Relaxed structures from a DFT study of these cases:
- an S vacancy with added H near the interface of amorphous HfO2 on monolayer MoS2
- an S vacancy near the interface of amorphous HfO2 on monolayer MoS2

They can include metastable forms and reference structures, such as a clean host or a free molecule. Learned potentials proposed many of the starting structures, and made any amorphous part.

A periodic cell (H9Hf46Mo16O96S31, net moment 1 μB), relaxed in HSE06+D3(BJ):
198
Lattice="12.6898 0 0 0 10.9897 0 0 0 19.6023" pbc="T T T"
S 4.36 1.46 1.446
S 1.151 1.467 1.474
S 7.558 1.472 1.471
S 2.788 4.21 1.497
S 5.929 4.202 1.49
S 9.137 4.215 1.539
S 12.285 4.219 1.516
S 1.196 6.961 1.496
S 4.351 6.972 1.522
S 7.527 6.965 1.511
S 10.706 6.96 1.508
S 2.784 9.708 1.456
S 5.945 9.721 1.504
S 9.116 9.744 1.537
S 12.296 9.731 1.496
S 10.708 1.487 1.562
Mo 2.762 0.586 2.945
Mo 5.958 0.604 2.971
Mo 4.362 3.241 2.995
Mo 1.201 3.302 3.031
Mo 7.518 3.296 3.033
Mo 2.784 6.041 3.04
Mo 5.936 6.038 3.039
Mo 12.305 6.056 3.043
Mo 1.203 8.802 3.014
Mo 4.358 8.817 3.034
Mo 7.514 8.8 3.039
Mo 10.721 8.798 3.03
Mo 12.294 0.548 3.065
Mo 9.103 0.576 3.07
Mo 10.716 3.316 3.088
Mo 9.11 6.056 3.052
S 1.246 1.473 4.537
S 9.11 9.689 4.547
S 2.796 9.786 4.537
S 7.455 1.496 4.589
S 10.694 1.467 4.622
S 2.819 4.158 4.561
S 5.91 4.155 4.557
S 9.094 4.228 4.593
S 12.326 4.239 4.588
S 1.216 6.974 4.57
S 4.363 6.975 4.57
S 7.509 6.97 4.578
S 10.705 6.971 4.568
S 12.32 9.684 4.554
S 5.915 9.789 4.558
H 2.25 1.963 6.291
H 9.015 10.137 6.653
H 11.38 7.451 6.815
H 9.016 3.403 7.129
O 2.529 2.095 7.21
O 12.185 7.531 7.337
O 11.941 10.695 7.271
O 12.108 2.566 7.412
H 6.32 5.426 7.426
O 9.193 10.763 7.361
Hf 10.736 1.204 7.513
O 6.738 6.285 7.577
O 1.596 4.74 7.659
O 3.64 6.609 7.666
O 5.336 3.867 7.822
O 8.977 2.821 7.902
O 4.311 9.81 7.878
O 1.931 9.803 7.989
O 5.167 1.086 8.287
Hf 3.613 4.729 8.294
Hf 3.135 0.486 8.4
O 11.046 5.006 8.354
Hf 12.666 9.303 8.394
Hf 0.99 2.919 8.51
O 7.584 8.98 8.498
Hf 0.106 5.865 8.558
Hf 3.261 8.221 8.646
Hf 6.617 2.593 8.67
Hf 6.007 10.211 8.869
O 1.297 7.542 9.061
O 7.511 0.666 9.25
O 1.141 1.108 9.306
Hf 7.23 7.046 9.266
O 10.478 0.73 9.422
O 9.13 6.416 9.441
O 10.741 8.843 9.404
Hf 9.137 10.056 9.398
O 2.966 3.161 9.568
O 7.519 4.358 9.573
Hf 9.645 4.396 9.615
O 5.317 8.072 9.576
O 0.564 4.288 9.929
O 3.74 5.49 10.188
O 0.455 9.722 10.349
O 3.217 0.14 10.353
O 5.986 2.522 10.536
O 12.233 6.555 10.455
O 11.148 3.191 10.604
O 3.079 8.256 10.755
O 5.822 10.553 10.8
Hf 10.247 7.346 10.94
O 8.488 8.531 10.855
O 8.59 2.627 11.032
O 6.518 6.196 11.077
Hf 1.201 0.492 11.217
Hf 0.892 7.964 11.181
Hf 10.341 1.555 11.321
Hf 4.645 6.952 11.292
O 8.912 10.919 11.31
Hf 7.144 1.05 11.44
O 10.289 5.342 11.381
Hf 3.007 3.949 11.487
Hf 6.89 4.14 11.573
Hf 12.22 4.687 11.692
Hf 4.093 10.166 11.907
O 1.558 5.35 11.99
O 1.846 2.266 12.099
O 11.672 8.261 12.127
O 12.086 0.748 12.189
O 4.937 4.207 12.304
O 5.264 8.566 12.489
O 2.103 10.197 12.479
Hf 8.307 9.281 12.77
O 8.245 4.659 13.044
O 9.324 7.384 12.993
O 1.546 7.846 13.027
O 4.59 0.61 13.071
O 6.911 2.411 13.054
O 3.802 6.516 13.126
O 7.176 10.858 13.182
O 9.858 1.677 13.3
O 12.354 3.549 13.376
O 9.998 9.815 13.528
O 12.225 6.116 13.625
O 2.85 3.984 13.692
Hf 1.849 6.045 13.988
Hf 11.23 0.341 14.138
Hf 11.099 7.931 14.062
Hf 1.372 2.571 14.15
O 6.079 5.93 14.183
Hf 8.595 3.003 14.297
Hf 5.071 7.708 14.337
Hf 8.113 6.272 14.407
O 7.231 8.294 14.389
Hf 1.647 9.416 14.389
Hf 5.966 0.876 14.467
Hf 4.704 4.444 14.465
O 12.305 9.573 14.525
O 1.746 0.507 14.656
O 3.611 9.079 14.816
O 10.059 6.164 15.135
O 4.849 2.479 15.152
Hf 11.624 4.765 15.181
O 12.498 1.735 15.342
O 0.996 4.538 15.313
O 1.397 7.507 15.367
O 7.588 1.77 15.548
O 10.248 3.259 15.457
O 7.87 4.522 15.515
O 3.502 5.824 15.461
O 5.759 10.282 15.664
O 10.247 0.515 15.808
O 10.023 8.687 15.876
O 2.311 2.56 16.099
O 12.05 6.506 16.427
O 5.289 7.785 16.352
O 7.906 6.928 16.48
O 5.344 4.503 16.587
Hf 7.116 8.883 16.591
O 1.698 9.647 16.623
Hf 1.333 0.691 16.707
Hf 3.945 9.485 16.837
Hf 11.287 2.062 17.036
Hf 4.283 2.418 17.108
Hf 10.246 7.099 17.122
O 8.138 10.497 17.149
O 11.898 4.053 17.15
Hf 0.889 7.697 17.25
O 3.389 0.501 17.286
Hf 1.283 3.956 17.287
Hf 7.262 5.056 17.337
O 12.133 0.101 17.4
Hf 3.86 5.965 17.447
Hf 10.324 10.167 17.354
Hf 7.803 1.525 17.524
O 1.695 5.892 17.838
O 3.108 7.889 17.777
O 5.856 1.544 17.906
O 11.694 8.436 17.926
O 0.602 2.185 17.992
O 3.305 3.971 18.025
O 7.882 3.412 18.123
O 5.695 9.409 18.124
O 9.806 1.239 18.179
O 9.226 5.638 18.212
O 9.066 8.507 18.267
O 5.718 6.059 18.506
H 5.876 10.245 18.566
H 9.587 4.879 18.674
H 5.878 6.76 19.143
H 8.963 8.393 19.213

A periodic cell (H9Hf46Mo16O96S31, charge -1, net moment 2 μB), relaxed in HSE06+D3(BJ):
198
Lattice="12.6898 0 0 0 10.9897 0 0 0 19.6023" pbc="T T T"
S 4.385 1.51 1.433
S 2.809 9.734 1.444
S 1.182 1.515 1.494
S 7.584 1.516 1.48
S 6.002 4.247 1.473
S 2.77 4.258 1.479
S 9.176 4.251 1.547
S 12.306 4.257 1.526
S 1.212 7.001 1.49
S 4.377 6.997 1.504
S 7.568 7.004 1.5
S 10.735 7 1.51
S 5.976 9.755 1.496
S 9.15 9.788 1.532
S 12.325 9.778 1.5
S 10.739 1.532 1.574
Mo 2.814 0.588 2.94
Mo 4.387 3.332 2.945
Mo 5.964 0.612 2.965
Mo 1.216 3.349 3.044
Mo 7.56 3.338 3.04
Mo 2.802 6.077 3.025
Mo 5.974 6.075 3.021
Mo 12.329 6.097 3.047
Mo 1.233 8.838 3.01
Mo 4.385 8.838 3.017
Mo 7.544 8.835 3.03
Mo 10.75 8.839 3.029
Mo 9.129 0.613 3.07
Mo 12.324 0.588 3.073
Mo 10.744 3.36 3.103
Mo 9.142 6.096 3.054
S 1.299 1.499 4.53
S 5.931 4.202 4.543
S 4.392 7 4.549
S 9.133 9.726 4.54
S 2.84 9.803 4.539
S 7.464 1.52 4.582
S 10.716 1.502 4.635
S 2.857 4.206 4.554
S 9.122 4.272 4.606
S 12.351 4.286 4.602
S 1.247 7.013 4.566
S 7.533 7.01 4.57
S 10.732 7.017 4.571
S 12.353 9.72 4.552
S 5.931 9.809 4.555
H 2.264 1.966 6.289
H 9.006 10.138 6.636
H 11.438 7.447 6.743
H 8.994 3.393 7.119
O 2.528 2.09 7.217
O 12.195 7.524 7.337
O 11.942 10.696 7.288
O 12.092 2.567 7.438
H 6.32 5.424 7.389
O 9.191 10.743 7.363
Hf 10.726 1.199 7.489
O 6.732 6.276 7.582
O 1.589 4.731 7.665
O 3.64 6.597 7.671
O 5.334 3.853 7.83
O 8.961 2.82 7.901
O 4.306 9.799 7.885
O 1.928 9.791 7.998
O 5.165 1.075 8.291
Hf 3.61 4.716 8.282
Hf 3.133 0.476 8.396
O 11.041 4.999 8.361
Hf 12.663 9.294 8.392
Hf 0.988 2.908 8.509
O 7.58 8.967 8.504
Hf 0.101 5.856 8.553
Hf 3.257 8.209 8.646
Hf 6.617 2.583 8.666
Hf 6.005 10.201 8.865
O 1.297 7.527 9.069
O 7.508 0.654 9.25
O 1.142 1.098 9.309
Hf 7.225 7.034 9.265
O 10.459 0.731 9.411
O 9.125 6.406 9.443
O 10.74 8.836 9.41
Hf 9.135 10.049 9.392
O 2.965 3.155 9.572
O 7.514 4.349 9.579
Hf 9.639 4.386 9.614
O 5.314 8.059 9.577
O 0.561 4.276 9.933
O 3.734 5.483 10.184
O 3.216 0.134 10.353
O 0.455 9.71 10.352
O 5.986 2.509 10.536
O 12.227 6.545 10.453
O 11.141 3.183 10.608
O 3.076 8.249 10.756
O 5.821 10.54 10.799
Hf 10.243 7.338 10.941
O 8.485 8.52 10.859
O 8.584 2.614 11.032
O 6.514 6.185 11.08
Hf 1.201 0.482 11.216
Hf 0.889 7.951 11.182
Hf 10.336 1.542 11.314
Hf 4.641 6.941 11.289
O 8.907 10.907 11.31
Hf 7.139 1.038 11.442
O 10.284 5.334 11.382
Hf 2.999 3.946 11.482
Hf 6.885 4.127 11.575
Hf 12.215 4.679 11.69
Hf 4.09 10.155 11.905
O 1.551 5.35 11.99
O 1.843 2.257 12.1
O 11.67 8.248 12.129
O 12.082 0.738 12.183
O 4.929 4.192 12.3
O 5.259 8.555 12.487
O 2.104 10.191 12.482
Hf 8.303 9.268 12.773
O 8.244 4.643 13.042
O 9.322 7.372 12.995
O 1.546 7.84 13.029
O 4.594 0.591 13.075
O 6.907 2.398 13.057
O 3.795 6.504 13.119
O 7.175 10.846 13.188
O 9.855 1.665 13.297
O 12.352 3.543 13.375
O 9.996 9.803 13.525
O 12.222 6.109 13.628
O 2.843 3.978 13.691
Hf 1.844 6.038 13.99
Hf 11.227 0.332 14.136
Hf 11.095 7.921 14.067
Hf 1.367 2.563 14.151
O 6.076 5.915 14.169
Hf 8.589 2.987 14.303
Hf 5.065 7.692 14.335
Hf 8.108 6.258 14.404
O 7.226 8.278 14.385
Hf 1.647 9.408 14.392
Hf 5.965 0.86 14.48
Hf 4.699 4.432 14.464
O 12.302 9.564 14.522
O 1.74 0.5 14.654
O 3.611 9.07 14.819
O 4.84 2.464 15.146
O 10.055 6.151 15.135
Hf 11.62 4.756 15.183
O 12.491 1.727 15.337
O 0.992 4.532 15.315
O 1.389 7.5 15.369
O 10.245 3.248 15.453
O 7.862 4.509 15.51
O 3.503 5.822 15.454
O 7.586 1.755 15.557
O 5.756 10.272 15.684
O 10.245 0.502 15.804
O 10.015 8.672 15.873
O 2.3 2.553 16.097
O 5.287 7.768 16.339
O 12.044 6.5 16.428
O 7.905 6.906 16.473
O 5.341 4.493 16.573
Hf 7.12 8.858 16.607
O 1.696 9.639 16.622
Hf 1.329 0.683 16.707
Hf 3.953 9.479 16.843
Hf 11.281 2.05 17.037
Hf 4.276 2.415 17.107
O 11.891 4.044 17.147
Hf 10.24 7.09 17.125
O 8.137 10.485 17.133
O 3.387 0.493 17.277
Hf 1.276 3.949 17.293
Hf 7.264 5.038 17.341
Hf 0.884 7.692 17.254
O 12.13 0.088 17.388
Hf 3.859 5.96 17.447
Hf 10.317 10.158 17.359
Hf 7.792 1.504 17.543
O 1.688 5.887 17.828
O 3.102 7.88 17.765
O 5.848 1.564 17.896
O 11.68 8.43 17.921
O 0.591 2.174 17.984
O 3.298 3.971 18.011
O 7.911 3.396 18.098
O 5.701 9.322 18.131
O 9.807 1.21 18.175
O 9.214 5.638 18.217
O 9.04 8.496 18.256
O 5.717 6.036 18.49
H 9.562 4.913 18.743
H 5.887 10.011 18.777
H 5.858 6.65 19.216
H 8.922 8.377 19.201

A periodic cell (H9Hf46Mo16O96S31, charge -2, net moment 1 μB), relaxed in HSE06+D3(BJ):
198
Lattice="12.6898 0 0 0 10.9897 0 0 0 19.6023" pbc="T T T"
S 4.393 1.465 1.433
S 1.192 1.47 1.515
S 7.625 1.479 1.479
S 2.792 4.186 1.526
S 6.013 4.197 1.5
S 9.209 4.215 1.545
S 12.341 4.202 1.549
S 1.234 6.944 1.518
S 4.385 6.949 1.535
S 7.571 6.959 1.515
S 10.76 6.953 1.523
S 2.821 9.679 1.482
S 5.967 9.734 1.535
S 9.163 9.739 1.542
S 12.346 9.727 1.515
S 10.762 1.484 1.587
Mo 2.798 0.544 2.973
Mo 6.019 0.649 2.977
Mo 4.426 3.255 2.998
Mo 7.61 3.29 3.044
Mo 5.987 6.024 3.047
Mo 1.245 8.784 3.038
Mo 4.38 8.792 3.05
Mo 7.555 8.795 3.038
Mo 10.766 8.793 3.039
Mo 12.348 0.543 3.088
Mo 9.147 0.571 3.081
Mo 1.227 3.27 3.086
Mo 10.765 3.32 3.112
Mo 2.819 6.017 3.057
Mo 12.348 6.044 3.067
Mo 9.161 6.054 3.061
H 4.192 1.326 3.926
S 9.146 9.68 4.548
S 5.963 9.798 4.548
S 1.29 1.433 4.595
S 7.511 1.5 4.618
S 10.733 1.459 4.64
S 2.877 4.149 4.588
S 5.984 4.151 4.573
S 9.151 4.236 4.614
S 12.364 4.234 4.626
S 4.408 6.948 4.579
S 1.26 6.955 4.593
S 7.551 6.969 4.581
S 10.746 6.972 4.582
S 2.83 9.747 4.571
S 12.361 9.675 4.57
H 8.996 10.134 6.636
H 11.413 7.436 6.779
H 8.977 3.385 7.114
O 2.516 2.041 7.252
O 12.186 7.515 7.35
O 11.922 10.68 7.291
O 12.056 2.578 7.386
H 6.311 5.427 7.404
O 9.173 10.747 7.358
Hf 10.723 1.194 7.489
O 1.602 4.757 7.632
O 6.731 6.281 7.578
O 3.651 6.602 7.67
O 5.341 3.869 7.826
O 4.312 9.788 7.838
O 8.936 2.823 7.903
O 1.912 9.77 7.974
Hf 3.103 0.507 8.312
O 5.182 1.079 8.263
Hf 1.053 2.848 8.339
Hf 3.603 4.711 8.279
O 11.017 5.007 8.345
Hf 12.665 9.284 8.393
O 7.57 8.969 8.496
Hf 0.106 5.819 8.554
Hf 3.254 8.218 8.63
Hf 6.606 2.58 8.652
Hf 5.988 10.209 8.84
O 1.298 7.507 9.072
O 7.506 0.655 9.251
O 1.077 1.109 9.307
Hf 7.214 7.041 9.264
O 10.444 0.727 9.411
O 9.114 6.416 9.44
O 10.725 8.835 9.415
Hf 9.12 10.05 9.388
O 2.973 3.206 9.605
O 7.503 4.365 9.579
Hf 9.627 4.392 9.597
O 5.309 8.072 9.575
O 0.561 4.248 9.887
O 3.731 5.522 10.181
O 3.188 0.165 10.324
O 12.217 6.537 10.447
O 0.456 9.701 10.355
O 5.977 2.516 10.527
O 11.115 3.184 10.591
O 3.071 8.279 10.75
O 5.807 10.551 10.778
Hf 10.236 7.339 10.934
O 8.47 8.523 10.858
O 8.567 2.616 11.031
O 6.505 6.199 11.085
Hf 1.196 0.508 11.189
Hf 0.89 7.938 11.173
Hf 10.322 1.545 11.304
Hf 4.634 6.966 11.283
O 8.893 10.909 11.31
Hf 7.123 1.041 11.429
O 10.282 5.333 11.372
Hf 2.984 3.979 11.466
Hf 6.873 4.133 11.563
Hf 12.219 4.662 11.625
Hf 4.061 10.182 11.86
O 1.532 5.391 11.97
O 1.827 2.279 12.104
O 11.665 8.245 12.125
O 12.068 0.752 12.179
O 4.92 4.202 12.3
O 5.236 8.584 12.487
O 2.098 10.223 12.485
Hf 8.297 9.281 12.765
O 8.228 4.656 13.038
O 9.314 7.382 12.993
O 1.551 7.865 13.024
O 4.588 0.602 13.056
O 6.896 2.404 13.052
O 3.79 6.515 13.12
O 7.164 10.854 13.184
O 9.844 1.677 13.292
O 12.348 3.577 13.361
O 9.992 9.816 13.517
O 2.818 4.011 13.69
O 12.232 6.147 13.659
Hf 1.82 6.058 13.983
Hf 11.221 0.346 14.123
Hf 1.354 2.586 14.139
Hf 11.091 7.934 14.058
O 6.064 5.938 14.175
Hf 8.576 2.998 14.291
Hf 5.053 7.718 14.326
Hf 4.679 4.459 14.448
Hf 8.097 6.272 14.398
O 7.218 8.294 14.382
Hf 1.643 9.433 14.382
Hf 5.946 0.875 14.461
O 12.297 9.579 14.518
O 1.734 0.52 14.658
O 3.598 9.086 14.835
O 4.826 2.486 15.13
O 10.046 6.168 15.134
Hf 11.611 4.774 15.174
O 12.479 1.747 15.326
O 0.979 4.55 15.319
O 10.234 3.264 15.441
O 1.378 7.523 15.368
O 7.855 4.523 15.505
O 3.484 5.84 15.456
O 7.571 1.77 15.55
O 5.745 10.293 15.686
O 10.235 0.516 15.793
O 10.004 8.688 15.868
O 2.289 2.575 16.095
O 5.278 7.786 16.334
O 12.034 6.51 16.442
O 7.895 6.921 16.47
O 5.329 4.508 16.567
Hf 7.109 8.873 16.603
O 1.688 9.661 16.629
Hf 1.322 0.704 16.702
Hf 3.945 9.499 16.848
Hf 11.268 2.067 17.024
Hf 4.265 2.444 17.092
O 11.876 4.057 17.142
Hf 10.228 7.106 17.122
O 8.127 10.501 17.129
Hf 0.874 7.712 17.249
O 3.379 0.515 17.275
Hf 1.262 3.969 17.29
Hf 7.253 5.051 17.334
Hf 10.308 10.176 17.347
O 12.12 0.108 17.381
Hf 3.847 5.978 17.443
Hf 7.775 1.517 17.533
O 1.678 5.907 17.828
O 3.093 7.898 17.768
O 5.834 1.597 17.892
O 11.667 8.455 17.915
O 0.58 2.192 17.981
O 3.286 3.992 18.009
O 7.904 3.41 18.091
O 5.696 9.321 18.136
O 9.795 1.23 18.164
O 9.203 5.654 18.215
O 9.029 8.512 18.252
O 5.708 6.042 18.49
H 9.551 4.929 18.742
H 5.88 9.938 18.852
H 5.849 6.649 19.222
H 8.92 8.417 19.201

A periodic cell (H9Hf46Mo16O96S31, charge -3), relaxed in HSE06+D3(BJ):
198
Lattice="12.6898 0 0 0 10.9897 0 0 0 19.6023" pbc="T T T"
S 4.37 1.455 1.415
S 7.634 1.484 1.442
S 1.206 1.483 1.535
S 2.723 4.211 1.497
S 5.973 4.166 1.493
S 9.184 4.221 1.539
S 12.304 4.216 1.541
S 4.352 6.929 1.5
S 1.198 6.955 1.512
S 7.548 6.952 1.495
S 10.733 6.963 1.517
S 2.788 9.662 1.46
S 5.939 9.726 1.51
S 9.147 9.742 1.53
S 12.328 9.741 1.515
S 10.763 1.495 1.585
Mo 6.03 0.645 2.924
Mo 2.831 0.484 2.968
Mo 4.294 3.27 2.962
Mo 7.589 3.271 3.023
Mo 2.788 6.019 3.043
Mo 5.957 6.01 3.016
Mo 1.225 8.787 3.034
Mo 4.344 8.764 3.02
Mo 7.526 8.791 3.014
Mo 10.744 8.801 3.034
Mo 9.137 0.578 3.066
Mo 12.341 0.553 3.086
Mo 1.203 3.325 3.081
Mo 10.738 3.332 3.11
Mo 9.133 6.061 3.054
Mo 12.311 6.053 3.063
H 4.088 1.647 3.907
S 5.916 4.127 4.521
S 9.111 9.685 4.53
S 5.917 9.808 4.507
S 1.305 1.435 4.563
S 7.486 1.488 4.597
S 10.718 1.469 4.643
S 2.832 4.175 4.602
S 9.109 4.237 4.603
S 12.329 4.249 4.625
S 4.392 6.934 4.552
S 1.232 6.96 4.584
S 7.51 6.967 4.559
S 10.716 6.983 4.58
S 2.836 9.723 4.581
S 12.344 9.686 4.564
H 8.993 10.138 6.615
H 11.466 7.441 6.728
H 8.958 3.382 7.103
O 2.531 2.054 7.271
O 11.94 10.692 7.308
O 12.053 2.583 7.413
H 6.319 5.439 7.371
O 12.198 7.518 7.353
O 9.187 10.727 7.355
Hf 10.725 1.195 7.457
O 1.604 4.758 7.645
O 6.737 6.282 7.587
O 3.662 6.597 7.683
O 5.349 3.865 7.837
O 4.319 9.787 7.848
O 8.926 2.832 7.902
O 1.921 9.771 7.988
Hf 3.112 0.509 8.314
O 5.19 1.079 8.272
Hf 1.057 2.85 8.347
Hf 3.609 4.705 8.276
O 11.024 5.009 8.353
Hf 12.674 9.285 8.393
O 7.576 8.966 8.505
Hf 0.112 5.823 8.553
Hf 3.263 8.217 8.633
Hf 6.617 2.581 8.652
Hf 5.997 10.21 8.842
O 1.308 7.504 9.08
O 7.515 0.652 9.252
O 1.091 1.11 9.314
Hf 7.221 7.038 9.269
O 10.435 0.739 9.396
O 9.122 6.417 9.445
O 10.736 8.839 9.424
Hf 9.129 10.053 9.382
O 2.981 3.21 9.617
O 7.51 4.37 9.589
Hf 9.633 4.391 9.597
O 5.317 8.07 9.581
O 0.569 4.25 9.896
O 3.74 5.523 10.185
O 3.201 0.168 10.329
O 12.223 6.538 10.449
O 0.468 9.7 10.36
O 5.99 2.513 10.532
O 11.121 3.187 10.596
O 3.08 8.28 10.754
O 5.818 10.549 10.782
Hf 10.245 7.342 10.937
O 8.48 8.522 10.864
O 8.575 2.613 11.03
O 6.513 6.199 11.095
Hf 1.209 0.508 11.192
Hf 0.899 7.937 11.177
Hf 10.33 1.542 11.294
Hf 4.643 6.966 11.286
O 8.902 10.907 11.31
Hf 7.133 1.04 11.433
O 10.289 5.335 11.375
Hf 2.991 3.986 11.47
Hf 6.881 4.131 11.569
Hf 12.226 4.665 11.627
Hf 4.073 10.182 11.864
O 1.538 5.399 11.975
O 1.838 2.28 12.11
O 11.676 8.244 12.128
O 12.077 0.753 12.172
O 4.928 4.199 12.303
O 5.246 8.585 12.49
O 2.112 10.226 12.491
Hf 8.306 9.279 12.77
O 8.239 4.651 13.041
O 9.326 7.381 12.998
O 1.561 7.869 13.03
O 4.605 0.596 13.064
O 6.907 2.401 13.058
O 3.798 6.517 13.123
O 7.177 10.854 13.192
O 9.853 1.678 13.287
O 12.36 3.582 13.364
O 10.002 9.817 13.515
O 2.825 4.016 13.694
O 12.243 6.151 13.667
Hf 1.829 6.062 13.991
Hf 11.232 0.35 14.119
Hf 1.363 2.59 14.143
Hf 11.101 7.936 14.065
O 6.074 5.936 14.17
Hf 8.584 2.991 14.302
Hf 5.065 7.718 14.331
Hf 8.107 6.269 14.401
O 7.228 8.288 14.384
Hf 1.655 9.435 14.39
Hf 5.961 0.87 14.476
Hf 4.688 4.46 14.455
O 12.308 9.584 14.513
O 1.745 0.523 14.66
O 3.609 9.085 14.843
O 4.832 2.483 15.129
O 10.057 6.165 15.139
Hf 11.621 4.775 15.181
O 12.488 1.75 15.322
O 0.989 4.555 15.325
O 10.246 3.263 15.44
O 1.381 7.527 15.375
O 7.863 4.521 15.504
O 3.493 5.844 15.459
O 7.581 1.766 15.564
O 5.755 10.283 15.696
O 10.25 0.516 15.788
O 10.022 8.682 15.864
O 2.295 2.58 16.096
O 5.287 7.773 16.334
O 12.043 6.508 16.455
O 7.908 6.914 16.469
O 5.341 4.509 16.555
Hf 7.12 8.862 16.631
O 1.696 9.663 16.633
Hf 1.332 0.706 16.705
Hf 3.96 9.504 16.86
Hf 11.277 2.065 17.026
Hf 4.272 2.449 17.095
O 11.885 4.055 17.142
Hf 10.237 7.106 17.13
O 8.147 10.5 17.098
O 3.388 0.518 17.267
Hf 1.272 3.972 17.299
Hf 7.27 5.044 17.341
Hf 0.883 7.715 17.261
Hf 10.318 10.177 17.346
O 12.132 0.107 17.371
Hf 3.863 5.986 17.45
Hf 7.779 1.502 17.56
O 1.689 5.912 17.826
O 3.101 7.902 17.765
O 5.838 1.611 17.886
O 11.667 8.459 17.916
O 0.585 2.192 17.975
O 3.297 4.001 18.003
O 7.937 3.399 18.07
O 5.707 9.321 18.133
O 9.81 1.212 18.161
O 9.21 5.654 18.218
O 9.017 8.515 18.241
O 5.726 6.027 18.485
H 9.545 4.965 18.801
H 5.855 9.73 19
H 8.913 8.444 19.195
H 5.847 6.497 19.316
